DFT results

When tetragonal Rb2HgO2 in No. 139 (-2% biaxial strain parallel to (110)) is calculated with PBEsol, the calculated band gap is 2.2 eV.